Simulation summary

formula	case	method	remark	energy of the final state relative to the neutral dangling bond alone, H2 in the gas and a hole at the valence edge of Ge [eV]
near-interface Ge dangling bond (back bonds: 2 Ge, 1 O) in HfO2 on Ge(001)	0.4 Å into the Ge from interface 2, the lower (001) face of Ge against HfO2, total charge +1, reaction: Ge-H + H on an anion → bare Ge + H2	HISS	one path at one site in one model; the bonds that change differ from those named; may include a change elsewhere in the stack; the end differs between HSE06 and r2SCAN; not checked against measurements	-0.29